Calculated properties

* boron-doped GaN, hexagonal BN-like polymorph with planarity enforced, 4.17% cation-site doping, σ = 0, single SQS configuration, Ga46B2N48: r²SCAN (remark: not checked against measurements) lattice parameter a 3.250 Å, cell parameter c 4.908 Å
* rhombohedral ZnInGaO4 (R3m, No. 160), iron at the gallium position, ordered configuration, charge state 0, spin S = 5/2, n_def = 1 × 10²⁰ cm⁻³: PBEsol (partly with r2SCAN force constants) + T-matrix and Boltzmann transport (remark: the same calculation in r2SCAN missed its lab check; leaves out scattering by the defect's spin or reorientation; the real, disordered material conducts heat much less well) average defect scattering rate of 0.5 THz phonons from the force-constant difference alone 0.0010 ns⁻¹, average defect scattering rate of 1 THz phonons from the force-constant difference alone 0.014 ns⁻¹, average defect scattering rate of 1.5 THz phonons from the force-constant difference alone 0.066 ns⁻¹, average defect scattering rate of 2 THz phonons from the force-constant difference alone 0.25 ns⁻¹, average defect scattering rate of 3 THz phonons from the force-constant difference alone 2.1 ns⁻¹, average defect scattering rate of 4 THz phonons from the force-constant difference alone 8.7 ns⁻¹
* pair of neutral Ca and Pt atoms in vacuum, lowest-lying state found, central collision (b = 0), energy in the centre-of-mass frame: scalar-relativistic r2SCAN (remark: not checked against measurements) distance of closest approach at 300 eV 0.852 Å, distance of closest approach at 1000 eV 0.627 Å, distance of closest approach at 3000 eV 0.4446 Å
* non-crystalline HfO2 with 6.7 surface OH groups per square nanometer, reaction O-H* + SiMe3Cl → O-SiMe3* + HCl (SiMe3Cl = chlorotrimethylsilane), cell footprint 1.19 nm², gas pressure set to 10 Pa: transition-state theory on r2SCAN+rVV10 (remark: this method missed its lab check on sticking probabilities; a lower path may exist; one patch of a glass that a learned potential made) E_a(from adsorbed state, 250 °C) in the Arrhenius rate law 0.92 eV, log₁₀ of the Arrhenius prefactor for the surface reaction starting from the adsorbed state, in s⁻¹, at 250 °C 12.1, log k (base 10, k in s⁻¹) for the surface reaction from the adsorbed state at 250 °C 3.2, log10 γ (γ = reaction probability per collision) at 250 °C -5.9
* a free-standing (110) film of 4 cation layers cut from rutile (P42/mnm) TiO2, 2×1 cell, with 2 × (O replaced by 2 F) on each face per 38 Å² cell: r2SCAN+rVV10 (remark: the same calculation in HSE06 missed its lab check; the k-mesh can miss a band edge) ionization energy (IE) from the bulk VBM to the mean vacuum level of the two faces 8.84 eV
* amorphous In-Zn mixed oxide with a molar In-to-Zn ratio of 1:2, O atom (neighbours Zn at 1.95 Å (which has 4 O), In at 2.04 Å (5 O), In at 2.05 Å (4 O); 5.42 Å from the defect) at an O vacancy holding one H (charge 0; as H on metal; the missing O was bonded to 1 In and 2 Zn; nearest metals Zn at 1.8 Å, Zn at 2.0 Å, In at 2.1 Å, In at 3.2 Å and Zn at 3.3 Å): HSE06 on r2SCAN geometries (remark: not checked against measurements; a learned potential made the glass; it may ionize in a larger cell; this form is never the stable one in HSE06) ¹⁷O a_iso -72.6 MHz, smallest-magnitude ¹⁷O A-tensor principal component -61.7 MHz, intermediate-magnitude principal value of the ¹⁷O hyperfine tensor -62.0 MHz, largest-magnitude ¹⁷O A-tensor principal component -94.2 MHz
* iPrOH adsorbed on α-cristobalite SiO2(101) with 4.9 Si-CH3 per nm², adsorbed without dissociation, 0.61/nm²: ωB97M-V//r2SCAN+rVV10 (remark: not checked against measurements) ΔE_ads (negative means binding) -0.47 eV
* single N-for-O substitution in an amorphous oxide with cation composition In:Ga:Zn = 10:1:1, first shell of the O site before the defect is introduced: Ga at 1.83 Å, Zn at 1.94 Å, In at 2.13 Å: HISS (remark: a learned potential made the glass; not checked against measurements, and a related check on crystals missed; a single hole may be bound too weakly; one site in one model; may include the glass's own relaxation) (+/0) CTL below the CBM 1.05 eV, (0/-) CTL below the CBM 0.22 eV, (+/0) CTL above the VBM 1.97 eV, (0/-) CTL above the VBM 2.80 eV
* hexagonal SiC (P6_3mc, No. 186), Ti_Si substitutional defect at a (0001) double Shockley SF (DSSF) with (6,2) stacking, 4H polytype, Zhdanov notation read towards the Si face, charge state 0: r2SCAN (VASP) (remark: not checked against measurements) segregation energy at the site closest to the fault plane (relative to the bulk cubic site, negative if bound) 0.089 eV, E_seg at the lowest-energy site near the fault (referenced to the cubic site in the bulk, negative means bound) 0.085 eV
* Sn at the Σ5 symmetric tilt grain boundary with [001] tilt axis and (210) GB plane in bcc Mo, solute concentration at the boundary of 1 atom/0.89 nm²: PBEsol (remark: the same calculation in r2SCAN missed its lab check) segregation energy at the preferred site with respect to the substitutional position in bulk Mo (negative = exothermic) -0.86 eV
* adsorbed HCl on Si(110):H with every surface Si site bearing one H, adsorbed without dissociation, 0.80/nm²: ωB97M-V//r2SCAN+rVV10 (remark: not checked against measurements) ΔE_ads (negative means binding) -0.14 eV
* homogeneous gas-phase silylation step Rh(CH2CHCH2)(CO)2 + Si2H6 → Rh(SiH3)(CO)2 + SiH3CH2CHCH2: PW6B95-D3(BJ)//ωB97X-D3(BJ) (remark: not checked against measurements) ΔH_TS (298 K, singlet, step 1 of 2, vs. separated reactants) 25.6 kJ/mol
* gaseous AlH(AsH3)⁺, doublet, cation of: (arsine)hydridoaluminium: ωB97X-D3(BJ) Hirshfeld charge on Al 0.59 e, Hirshfeld charge on the terminal H atom bonded to the central Al -0.09 e, Hirshfeld charge on the arsine ligand 0.51 e, Hirshfeld spin density on Al 0.78, integrated spin density on the monoatomic H ligand of the central Al (Hirshfeld partitioning) 0.11, Hirshfeld spin population on the arsine ligand 0.11
* regular Ge–Ge pair bond in the near-interface region of GeO2 on Ge(001), 1.1 Å into the Ge from interface 1, total charge 0, reaction: Ge-Ge + HF → Ge-F + H-Ge: RPBE + transition-state theory with a kT/h prefactor (remark: one path at one site in one model; more than one step, with one saddle converged; not checked against measurements) log10 of the zero-point-energy-corrected forward reaction frequency in Hz (s⁻¹) at 125 °C -17.1, log10 of the zero-point-energy-corrected forward reaction frequency in Hz (s⁻¹) at 400 °C -4.6, log10(k_reverse [s⁻¹]) at 125 °C, incl. ZPE 0.1, log10(k_reverse [s⁻¹]) at 400 °C, incl. ZPE 5.6
* amorphous In-Ga-Zn oxide (In:Ga:Zn = 1:3:6), O atom (bonded to 1 Ga and 2 Zn at 1.79 to 1.97 Å) (the higher in coupling of 2 such), defect-free, quenched sample 2: r²SCAN (remark: such values missed their lab check; a learned potential made the glass) ¹⁷O QCC (C_Q) 4.69 MHz, electric field gradient asymmetry parameter 0.69
* Ga2O3 in the amorphous state, O atom (bonded to 3 Ga; 3.69 Å from the defect) at interstitial H (charge -1; as H on metal; nearest metals Ga at 1.7 Å, Ga at 1.8 Å, Ga at 2.6 Å, Ga at 3.2 Å and Ga at 3.4 Å): r²SCAN (remark: not checked against measurements; a learned potential made the glass; usually not the lowest form at this charge; without the cell's charged background, about 0.2 eV higher per unit of positive charge; with the core hole its sign may differ) O 1s binding energy shift in the initial-state approximation, relative to the O mean in the pristine film -0.14 eV, defect-induced initial-state shift in the O 1s binding energy of the same atom -0.34 eV
* a-Si3N4 with 4.3 NH2/nm² and 4.3 NH/nm², reaction N-H* + ZrCl4 → N-ZrCl3* + HCl, supercell area of 1.16 nm²: ωB97M-V//r2SCAN+rVV10 (remark: not checked against measurements; its edge-sharing tetrahedra may be unusually reactive; one patch of a glass that a learned potential made; the slab has a lower form) reaction energy from the separated reactants to the adsorbed products -0.99 eV, energy of the separated products relative to the separated reactants -0.63 eV, desorption energy of the gaseous by-product 0.36 eV
* gaseous PdI2, name: palladium diiodide: ωB97M-V//ωB97X-D3(BJ) I 5p AO contribution to the excess-electron MO (optimized anion) 69 %, Pd 4d AO contribution to the excess-electron MO (optimized anion) 30 %, root-mean-square (RMS) radius of the orbital occupied by the extra electron in the geometry-optimized anion 2.6 Å
* α-PbO2-type TiO2 with 1 Zr for Ti in 16 formula units, stress-free, space group C2: r2SCAN+rVV10 (remark: not checked against measurements; the α-PbO2-type cell's phonons weren't tested) average bond length at the Ti sites 1.942 Å, effective coordination number of Ti 5.5, average bond length at the Zr sites 2.068 Å, effective coordination number of Zr 5.7
* Ir at an W site in a-W50Si20N30, averaged over sites: r²SCAN (remark: a learned potential made the glass) Ir Bader charge -0.60 e, volume assigned to iridium by Bader partitioning of the charge density 18.5 Å^3, magnetic moment per Ir atom 0.0 Bohr magnetons, first-neighbour distance of the Ir atom 2.04 Å
* gas-phase dissociative electron attachment e⁻ + SbH2Me → SbHMe⁻ + H: CCSD(T)//ωB97X-D3(BJ) (remark: not checked against measurements) E_th (thermochemical, 0 K) 1.69 eV
* gas-phase dissociation GeEt2Cl2 → GeEt2Cl + Cl: r2SCAN-D4//ωB97X-D3(BJ) (remark: not checked against measurements) bond dissociation energy D_0 4.24 eV
* reaction Mo(N(CH3)2)(NH)* → Mo(N(CH3)2)* + NH* on Mo/N-terminated β-Mo2N(001): rev-vdW-DF2 transition-state Mo–N bond length for the bond being broken 2.94 Å, absolute value of the transition-state imaginary frequency, frozen slab 289 cm⁻¹, net Bader charge of the adsorbate at the transition state -0.82 e, zero-point energy correction to the forward activation energy -0.05 eV
* GaP (F-43m), Frank partial of vacancy type, Burgers vector 1/3⟨111⟩, line along ⟨110⟩, fault plane (111), core structure: 5/7 ring, with every atom fourfold, dipole array with cores 16 Å apart: r²SCAN (remark: not checked against measurements; the cell has little or no gap, so it may not be converged) smallest bond angle in the gallium-core dislocation structure 81 °, largest bond angle in the Ga core 140 °